[DFT-r2SCAN] HfZrO4 [Pc], Al on Zr's site next to Y on Hf's site, polar orthorhombic phase, Hf and Zr in alternate (001) planes, charge 0, atom: Y with 8 O at 2.18 to 3.01 Å, part of the defect: net Bader charge on Y in the ground state = 2.25 e
[DFT-r2SCAN] tungsten monocarbide [P-6m2], yttrium diffusing by the vacancy mechanism, substitutional on the W site, paired with V_W: Bader charge of Y in the lowest-energy configuration = 1.65 e, Y magnetic moment in the lowest-energy configuration = 0 Bohr magnetons, ΔV_rel (ground state) = 5.9 Å^3, d_min(Y-C) in the lowest-energy configuration = 2.28 Å
[DFT-r2SCAN] Y substituted at the Zr position in non-crystalline Ni50Zr50, sample mean, one value per site (remark: a learned potential made the glass): Bader charge of Y = 1.37 e, Bader region volume of the Y atom = 15.2 Å^3, on-site magnetic moment of Y = 0 Bohr magnetons, minimum interatomic distance to Y = 2.66 Å